DFT results

1. bare Si(100), with buckled dimers (p(2×2)), surface Si atom (bonded to 2 Si, and to O of the adsorbate; 0.5 Å below the adsorbate-free surface's top heavy atom) beside reacted N2O (split into N2 (with no bond to the surface) and O (on Si)), coverage 0.85 per nm²: r2SCAN ΔSCF on r2SCAN+rVV10 geometries (remark: other products may be lower; less sure, as electrons probably drifted into a level that the hole pulls down) core-level Si 2p3/2 binding energy (from the vacuum level of the adsorbate-free surface, calibrated to one measured line) 105.41 eV, core-level Si 2p3/2 binding-energy shift (relative to the substrate's own line) 1.16 eV, final-state (screening) part of the Si 2p3/2 shift (relative to the substrate's own line) 0.11 eV
2. (101) surface of α-cristobalite SiO₂ with a single-silanol density of 4.9 nm⁻², Si atom (in Cl2Si; bonded to 2 Cl, and to O of the surface) of the adsorbed product of the step O-Si(nPr)Cl2* + H → O-SiCl2* + C3H8 (earlier: Si(nPr)Cl3 binds at O-H and loses Cl as HCl), coverage 0.61 × 10¹⁴ cm⁻²: r2SCAN ΔSCF on r2SCAN+rVV10 geometries (remark: its lab check passed, but had no case like this; the product may have lower forms) core-level Si 2p3/2 binding energy (from the vacuum level of the adsorbate-free surface, calibrated to one measured line) 108.88 eV, core-level Si 2p3/2 binding-energy shift (relative to the substrate's own line) 0.24 eV, initial-state part of the Si 2p3/2 shift (relative to the substrate's own line) 0.59 eV, final-state (screening) part of the Si 2p3/2 shift (relative to the substrate's own line) -0.35 eV